DFT results

r2SCAN+rVV10 gives a single W adatom at a close-packed step of Cu(100) (remark: this method missed its lab check on metal adatoms; functionals disagree on its spin; one such structure, met by chance) an adsorption energy from the free atom, once it has entered or rearranged the surface of -5.026 eV.